First-principles data

Formula, Symmetry, Functional, Result
(105) AcCuAs₂ surface, I4/mmm, r²SCAN+rVV10, work function 3.9 eV
Zn₂TiGeO₆, R3, r²SCAN, ρ 5.72 g/cc; energy above the lowest-energy combination of other phases 45 meV/atom; atomisation energy per atom 5.04 eV atom⁻¹